First-principles data

Crystal; System; Functional; Remark; Result
H-passivated Si0.5Ge0.5(100)-2×1 (1 H/dimer atom) at an added O coverage of 19.6 atoms nm⁻²; reaction 1/2 O2(g) → O(surface), 1.23 nm² surface cell; HSE06//r2SCAN+rVV10; "r2SCAN+rVV10 missed its lab check on metals; a rebuilt layer, which a real surface needn't reach; one random arrangement of the alloy"; "ΔEr averaged over coverage from 0 to this value -3.58 eV; avg. reaction energy, initial coverage 13.1 nm⁻², final coverage as stated -3.35 eV"
Cu(111) + 4.6 Br/nm² (adsorbed on the bare surface); reaction Br(g) → Br(surface), 0.66 nm² surface cell; rev-vdW-DF2//r2SCAN+rVV10; r2SCAN+rVV10 missed its lab check; ΔEr averaged over coverage from 0 to this value -3.08 eV
initially bare GaN(10-10) with 2.0 N per nm² removed and 3 Cl put in place of each; reaction N(surface) + 3 HCl(g) → 3 Cl(surface) + NH3(g), 0.99 nm² surface cell; HSE06//r2SCAN+rVV10; not checked against measurements; "ΔEr averaged over coverage from 0 to this value -3.88 eV; avg. reaction energy, initial coverage 1.0 nm⁻², final coverage as stated -3.55 eV"
rearranged clean β-Si3N4(0001) following N → 3 Cl substitution at 2.0 sites/nm²; reaction N(surface) + 3 HCl(g) → 3 Cl(surface) + NH3(g), 1.50 nm² surface cell; (RPA+rSE)@PBEsol//r2SCAN+rVV10; "not checked against measurements; a rebuilt layer, which a real surface needn't reach; its edge-sharing tetrahedra may be unusually reactive"; ΔEr averaged over coverage from 0 to this value -7.14 eV
HCl-adsorbed Ge(100) (θ = 3.1 HCl/nm², clean starting surface: p(2×2), buckled dimers); reaction HCl(g) → HCl(surface, split or whole), 1.28 nm² surface cell; rev-vdW-DF2//r2SCAN+rVV10; r2SCAN+rVV10 missed its lab check on metals; "ΔEr averaged over coverage from 0 to this value -1.60 eV; avg. reaction energy, initial coverage 1.6 nm⁻², final coverage as stated -1.61 eV"
initially bare TiN(111), ending in Ti, after replacing 3.2 N per nm² by 3 Cl each; reaction N(surface) + 3 HCl(g) → 3 Cl(surface) + NH3(g), 0.93 nm² surface cell; r2SCAN+rVV10; "not checked against measurements; r2SCAN+rVV10's magnetism here may be an artefact"; "ΔEr averaged over coverage from 0 to this value -5.86 eV; avg. reaction energy, initial coverage 1.1 nm⁻², final coverage as stated -5.62 eV"
initially bare monoclinic ZrO2(-111), after adsorbing 1.5 HF per nm²; reaction HF(g) → HF(surface, split or whole), 1.33 nm² cell; HSE06//r2SCAN+rVV10; not checked against measurements; "ΔEr averaged over coverage from 0 to this value -1.75 eV; avg. reaction energy, initial coverage 0.8 nm⁻², final coverage as stated -1.73 eV"
F-covered RuAl(110) at a coverage of 8.0 F atoms/nm², starting from the clean surface; reaction HF(g) → F(surface) + 1/2 H2(g), 1.00 nm² surface cell; RPBE//r2SCAN+rVV10; "r2SCAN+rVV10 missed its lab check; a rebuilt layer, which a real surface needn't reach; r2SCAN+rVV10's magnetism here may be an artefact"; ΔEr averaged over coverage from 0 to this value -1.00 eV
Si(100)-(2×1), with one H on each dimer atom, after adsorbing 2.5 HF per nm²; reaction HF(g) → HF(surface, split or whole), 1.18 nm² cell; HSE06//r2SCAN+rVV10; "r2SCAN+rVV10 missed its lab check on metals; a rebuilt layer, which a real surface needn't reach"; "ΔEr averaged over coverage from 0 to this value -1.07 eV; avg. reaction energy, initial coverage 1.7 nm⁻², final coverage as stated -0.92 eV"
initially bare Mo(110), after adsorbing 4.8 Br per nm²; reaction Br(g) → Br(surface), 0.84 nm² cell; rev-vdW-DF2//r2SCAN+rVV10; r2SCAN+rVV10 missed its lab check; ΔEr averaged over coverage from 0 to this value -4.06 eV
initially bare Al(100), after adsorbing 6.3 F per nm²; reaction 1/2 F2(g) → F(surface), 1.27 nm² cell; RPBE//r2SCAN+rVV10; "r2SCAN+rVV10 missed its lab check; a rebuilt layer, which a real surface needn't reach"; "ΔEr averaged over coverage from 0 to this value -4.18 eV; avg. reaction energy, initial coverage 3.1 nm⁻², final coverage as stated -4.23 eV"
hydroxylated anatase TiO2(001), with 4.7 terminal OH per nm², after replacing 4.7 OH per nm² by Cl; reaction OH(surface) + 1/2 Cl2(g) → Cl(surface) + 1/2 O2(g) + 1/2 H2(g), 1.28 nm² surface cell; r2SCAN+rVV10; not checked against measurements; ΔEr averaged over coverage from 0 to this value 1.52 eV
initially bare α-Al2O3(0001), after adsorbing 5.1 HBr per nm²; reaction HBr(g) → HBr(surface, split or whole), 1.37 nm² cell; rev-vdW-DF2//r2SCAN+rVV10; not checked against measurements; "ΔEr averaged over coverage from 0 to this value -1.94 eV; avg. reaction energy, initial coverage 2.9 nm⁻², final coverage as stated -1.83 eV"
initially bare NiAl(110), after adsorbing 13.0 H per nm²; reaction 1/2 H2(g) → H(surface), 0.92 nm² cell; RPBE//r2SCAN+rVV10; r2SCAN+rVV10 missed its lab check; "ΔEr averaged over coverage from 0 to this value -0.04 eV; avg. reaction energy, initial coverage 8.7 nm⁻², final coverage as stated 0.12 eV"
initially bare Ir(111), after adsorbing 11.8 N per nm²; reaction NH3(g) → N(surface) + 3/2 H2(g), 0.76 nm² cell; RPBE//r2SCAN+rVV10; r2SCAN+rVV10 missed its lab check; ΔEr averaged over coverage from 0 to this value 1.75 eV
initially bare (-111) surface of monoclinic HfO2 with sulfur replacing 5.3 oxygen atoms per square nanometer; reaction O(surface) + 1/2 S2(g) → S(surface) + 1/2 O2(g), 1.31 nm² surface cell; rev-vdW-DF2//r2SCAN+rVV10; not checked against measurements; ΔEr averaged over coverage from 0 to this value 1.85 eV
Pt(111) + 5.0 I/nm² (adsorbed on the bare surface); reaction HI(g) → I(surface) + 1/2 H2(g), 0.80 nm² surface cell; rev-vdW-DF2//r2SCAN+rVV10; "r2SCAN+rVV10 missed its lab check; r2SCAN+rVV10's magnetism here may be an artefact"; ΔEr averaged over coverage from 0 to this value -1.63 eV
monolayer MoS2, after adsorbing 11.5 F per nm²; reaction 1/2 F2(g) → F(surface), 1.40 nm² cell; r2SCAN+rVV10; "not checked against measurements; a rebuilt layer, which a real surface needn't reach; its electronic state is in doubt"; "ΔEr averaged over coverage from 0 to this value -2.03 eV; avg. reaction energy, initial coverage 5.7 nm⁻², final coverage as stated -2.15 eV"
initially bare Ru(0001), after adsorbing 4.0 N per nm²; reaction NH3(g) → N(surface) + 3/2 H2(g), 0.76 nm² cell; RPBE//r2SCAN+rVV10; r2SCAN+rVV10 missed its lab check; ΔEr averaged over coverage from 0 to this value 0.18 eV
H/NiSi(010) (coverage 21.3 atoms nm⁻², clean starting surface, Pnma cell with b shortest); reaction 1/2 H2(g) → H(surface), 1.13 nm² surface cell; rev-vdW-DF2//r2SCAN+rVV10; "not checked against measurements; a rebuilt layer, which a real surface needn't reach; the starting surface has a lower form"; "ΔEr averaged over coverage from 0 to this value -0.16 eV; avg. reaction energy, initial coverage 14.2 nm⁻², final coverage as stated 0.06 eV"
originally bare (010) face of alpha-MoO3 after uptake of 3.1 HF molecules per square nanometer; reaction HF(g) → HF(surface, split or whole), 1.29 nm² surface cell; r2SCAN+rVV10; "not checked against measurements; the slab may be too thin"; "ΔEr averaged over coverage from 0 to this value -0.44 eV; avg. reaction energy, initial coverage 1.5 nm⁻², final coverage as stated -0.51 eV"
Cl-covered InP(110) at a coverage of 8.2 Cl atoms/nm², starting from the clean surface; reaction Cl(g) → Cl(surface), 1.47 nm² surface cell; RPBE//r2SCAN+rVV10; "r2SCAN+rVV10 missed its lab check on metals; a rebuilt layer, which a real surface needn't reach"; ΔEr averaged over coverage from 0 to this value -2.63 eV
AlN(0001), with NH2 on three in four of the top Al atoms and NH3 on the rest, after replacing 3.0 NH2 per nm² by F; reaction NH2(surface) + 1/2 F2(g) → F(surface) + 1/2 N2(g) + H2(g), 1.00 nm² cell; r2SCAN+rVV10; "not checked against measurements; the polar slab has an unscreened field"; ΔEr averaged over coverage from 0 to this value -3.45 eV
fluorine-covered MgO(111) starting from 13.1 bridge-bonded F per nm², after 3.3 substitutions per nm² of one O by 2 F; reaction O(surface) + 2 HF(g) → 2 F(surface) + H2O(g), 0.92 nm² surface cell; HSE06//r2SCAN+rVV10; "not checked against measurements; a rebuilt layer, which a real surface needn't reach"; "ΔEr averaged over coverage from 0 to this value -1.31 eV; avg. reaction energy, initial coverage 2.2 nm⁻², final coverage as stated -2.26 eV"